Calculated properties

B2GP-PLYP-D3(BJ)//ωB97X-D3(BJ) gives gas-phase negative ion formation via e⁻ + CCl$_{2}$BrI → CClBrI⁻ + Cl (remark: not checked against measurements) a thermodynamic threshold energy at 0 K of 0.60 eV.
HSE06 predicts that the $\mathrm{P_{Si}}$–$\mathrm{F_{i}}$ complex in zinc-blende SiGe (alloy with ordered site occupancies, energetically preferred defect structure taken separately for each charge) (remark: not checked against measurements) has a defect relaxation volume for q = 0 of 4.4 Å^3, a lowest (most negative or least positive) strain derivative of the formation energy among defect orientations, (001) biaxial tension, q = 0 of -31 meV/%, a maximum dE_f/dε over defect orientations for biaxial tensile strain in the (001) plane, charge state 0 of -29 meV/%, a lowest slope of formation energy vs. tensile strain among defect orientations, uniaxial stress along [110], charge 0 of -26 meV/% and a highest slope of formation energy vs. tensile strain among defect orientations, uniaxial stress along [110], charge 0 of -3 meV/%.
r2SCAN+rVV10 gives the reaction O-H* + Ru(dmpd)2 → O-Ru(dmpd)* + Hdmpd (Ru(dmpd)2 = bis(2,4-dimethylpentadienyl)ruthenium) on non-crystalline Ta$_{2}$O$_{5}$ with 4.7 surface OH groups per square nanometer (1.27 nm² of surface per supercell) (remark: one patch of a glass that a learned potential made; the slab has a lower form) a net Bader charge of the reacting O atom at the TS of -1.23 e, a net Bader charge of the reacting H atom at the TS of 0.37 e and a net Bader charge of the reacting Ru atom at the TS of 0.81 e.
HSE06+D3(BJ)//r2SCAN+rVV10 gives an isolated Al adatom on the bare GaN(10$\bar{1}$0) surface (remark: the same calculation in r2SCAN+rVV10 missed its lab check on metal adatoms) an adsorption energy relative to the free atom (negative = bound) of -3.039 eV.